Calculated properties

Within PET-OMat-S (machine-learned potential), neutral antisite Pd on the Fe sublattice (PdFe) in FePdSi4 (space group #166) (24-atom cell, from the pure elements) is found to have a defect formation energy of 0.80 eV.